DFT results

Task: estimate the r²SCAN result for N at an interstitial site in Pt3Ag2 in No. 166.
Answer: binding energy for single-N insertion -1.59 eV, relaxation volume of one N interstitial 12.3 Å3 and net spin moment change of the simulation cell after inserting one nitrogen atom 0.00 Bohr magnetons

Task: estimate the r²SCAN result for N at an interstitial site in PbZr2O2 in No. 139 (remark: with a doubt in its output).
Answer: binding energy for single-N insertion 0.76 eV